Computed values

## an In vacancy near the interface of HfO2 on In-terminated InAs(001), 1.0 Å into the InAs from interface 2, the lower cation-terminated (001) face of InAs against HfO2, at a site bonded to 2 As + 2 O
HISS results
remark: one site in one model; a metastable level in HSE06; the defect moves or rebonds away from this site; the same calculation in HSE06 missed its lab check
Fermi level position above the InAs VBM where the stable charge state changes between +2 and +1: 0.27 eV